CdAl4As4S (space group R3m) by LDA → calculated energy band gap 1.51 eV
cinnabar (HgS) (space group P3221), +1% biaxial strain in the (0001) plane by r2SCAN+D3(BJ) (remark: doubtful: two programs disagree under rev-vdW-DF2) → length of lattice vector a 4.226 Å [measured: unstrained HgS (α, cinnabar, P3121): a = 4.149, c = 9.495 Å]